| Crystal | Case | Functional | Remark | Result |
|---|---|---|---|---|
| polar orthorhombic (Pca21) Hf0.5Zr0.5O2 with N on 3.12% of the anion sites and compensating vacancies on 1.56% of the O sites | film orientation (111), biaxial strain +2%, alloy model: one Hf16Zr16O61N2 SQS, domain state: single, tensor axes: 1 = long axis, 3 = P direction from the fluorite reference | r2SCAN | not checked against measurements | out-of-plane d33,f of a substrate-clamped film -0.78 pm/V |
| polar o-ZrO2 with 6.25% of the cations replaced by Sn | film orientation (001), biaxial strain -2%, alloy model: one Zr30Sn2O64 SQS, domain state: single, tensor axes: 1 = long axis, 3 = P direction from the fluorite reference | r2SCAN+rVV10 | not checked against measurements | out-of-plane d33,f of a substrate-clamped film -2.86 pm/V |
| polar o-HfO2 with 12.5% of the cations replaced by Ce | film orientation (001), biaxial strain -2%, alloy model: one Hf28Ce4O64 SQS, domain state: single, tensor axes: 1 = long axis, 3 = P direction from the fluorite reference | r2SCAN+rVV10 | not checked against measurements | out-of-plane d33,f of a substrate-clamped film -2.19 pm/V |
| polar Pca2₁ phase of HfO2 with 6.25 cat.% Al and 3.12 cat.% W | unstressed, one Hf29Al2WO64 special quasi-random structure, single-domain, long axis labelled 1, positive 3 along the polarization relative to the fluorite parent phase | r2SCAN+rVV10 | not checked against measurements | thin-film piezoelectric coefficient d33,f along c, substrate-clamped -4.33 pm/V |